DFT results

formula  symmetry  case  method  remark  result
monoclinic ordered Cd0.4Zn0.6Se0.3S0.1Te0.6  Cm, no. 8  -  HSE  -  calculated bandgap 1.06 eV
hexagonal Mg2CuAl  P6_3/mmc, no. 194  -  HSEsol  -  calculated bandgap 0.00 eV
Rb2TeBr4I2  I4/m  (101) surface, 12.7 Å film  HSE  -  calculated smallest direct gap 2.677 eV
tetragonal TaCoAl2  P4/mmm, no. 123  V_{Co}^{×}, 32-site supercell, all Δμ = 0 relative to the elemental phases  GGA-PBEsol  -  defect formation energy 1.06 eV
Rh3Ga  Pm-3m  (111) surface, 6.6 Å film  HSE12s  -  electronic DOS in a window of about ±0.2 eV centered on the Fermi energy 0.554 states/eV per atom
rhombohedral Ti3N  R-3c, no. 167  (10-10)-oriented surface, thickness t = 4.4 Å  r²SCAN  -  surface energy 2.42 J/m2
W3Mo3Ni2  P4mm  -  mBEEF  -  electronic DOS in a window of about ±0.4 eV centered on the Fermi energy 0.835 states/eV per atom
orthorhombic HfTiZrNi4Si4  Imm2, no. 44  -  vdW-DF-cx  -  calculated bandgap 0.00 eV
AlB2-type TaB2  P6/mmm  (11-20) surface, 9.3 Å film  r²SCAN  -  average distance from each atom to its closest neighbor 1.983 angstrom; z_max − z_min of the slab's atomic positions 7.758 angstrom; minimum distance between any two atoms 1.747 angstrom
KLi2As  Pmmn  (100) surface, 8.9 Å film  HSE  -  IP 3.83 eV
monoclinic TiMo3  P2_1/m, no. 11  (010)-oriented surface, thickness t = 8.8 Å  vdW-DF2  -  electronic DOS in a window of about ±0.2 eV centered on the Fermi energy 0.880 states/eV per atom
orthorhombic Ti7WCu8  Amm2, no. 38  V_{Ti}^{×} (site 2 of 5), 32-site supercell, all Δμ = 0 relative to the elemental phases  r²SCAN  -  defect formation energy 3.24 eV
monoclinic SrLa2AlO  P2/m, no. 10  Cl_{O}, substituted fraction x = 1/6  r²SCAN  doubtful  substitution energy E_sub 3.72 eV
monoclinic Hf5Zr2N2  C2/m, no. 12  -  r²SCAN  -  minimum distance between any two atoms 2.220 angstrom
trigonal Ta3Cu2Al3  P3m1, no. 156  (11-20)-oriented surface, thickness t = 10.9 Å  GGA-PBEsol  -  electronic DOS in a window of about ±0.2 eV centered on the Fermi energy 0.536 states/eV per atom
RbClF6  R-3  -  HSE  -  calculated bandgap 4.72 eV
tetragonal Nb4W5  I4/mmm, no. 139  (100)-oriented surface, thickness t = 4.8 Å  GGA-PBEsol  -  electronic DOS in a window of about ±0.2 eV centered on the Fermi energy 1.466 states/eV per atom
monoclinic ordered Sn0.1875Ge0.0625Si0.75  Cm, no. 8  In_{Sn} (next to 3 Si and 1 Sn), substituted fraction x = 1/9  GGA-PBEsol  -  substitution energy E_sub 0.31 eV
monoclinic PbGeSi7C  Pm, no. 6  -  MS0  doubtful: it includes the strain energy of another functional's geometry  enthalpy of formation 0.32 eV/atom
cubic Cd6SnO8  Fm-3m, no. 225  V_{O}^{×} (6-fold site), 30-site supercell, all Δμ = 0 relative to the elemental phases  r²SCAN  -  defect formation energy 3.46 eV
monoclinic YScFe2CGe2  Cm, no. 8  -  GGA-PBEsol  -  enthalpy of formation -0.67 eV/atom
orthorhombic Sc5Pd2As  Fmmm, no. 69  V_{Pd}^{×}, 32-site supercell, all Δμ = 0 relative to the elemental phases  PET-OMat-S (machine-learned potential)  -  defect formation energy 2.30 eV
trigonal Ba2Ag  P-3m1, no. 164  (10-10)-oriented surface, thickness t = 8.2 Å  r2SCAN+SOC  -  surface energy 0.42 J/m2
tetragonal Ba3LaAg4  P4/mmm, no. 123  (110)-oriented surface, thickness t = 13.9 Å  HISS  doubtful: it includes the strain energy of another functional's geometry  surface energy 0.47 J/m2
TaVSi  P4/nmm  (100) surface, 8.8 Å film  GGA-PBEsol  -  electronic DOS in a window of about ±0.2 eV centered on the Fermi energy 0.783 states/eV per atom
Sc2Rh5ZnB2  No. 127  neutral boron-on-zinc antisite, cell size N_atoms = 40  r2SCAN+SOC  -  electronic DOS in a window of about ±0.4 eV centered on the Fermi energy 0.335 states/eV per atom
hexagonal Nb4GeC2Sb  P-6m2, no. 187  V_{Nb}^{×} (site 1 of 2), 32-site supercell, all Δμ = 0 relative to the elemental phases  r²SCAN  doubtful  defect formation energy 2.47 eV
tetragonal MnFeAl4  P4/mmm, no. 123  -  SevenNet-l3i5 (machine-learned potential)  -  lowest q = 0 optical phonon frequency ν_opt (minus sign if imaginary) 77.02 1/cm
tetragonal CaPtAl  P4/nmm, no. 129  -  GGA-PBEsol  -  lowest q = 0 optical phonon frequency ν_opt (minus sign if imaginary) 84.27 1/cm
TaW3Se6Te2  P3m1  As substituting for Se (site 6 of 6), 1 in 18  MACE-MPA-0 (machine-learned potential)  doubtful: it includes the strain energy of another functional's geometry  substitution energy E_sub 1.24 eV
hexagonal MgGd3AlS7  P6_3, no. 173  V_{Gd}^{×}, 24-atom supercell  HSE  doubtful  net spin magnetic moment per cell 32.5 μB; max. atomic spin moment m_s 6.872 μB
orthorhombic Ga6P2As3Sb  Pmm2, no. 25  As_{i}^{×}, 24-site supercell, all Δμ = 0 relative to the elemental phases  WC  doubtful: it includes the strain energy of another functional's geometry  defect formation energy 2.77 eV